When ThRu2Si2 in I4/mmm, no. 139 is calculated with AM05, the mean atomic volume is 16.8 Å³/atom.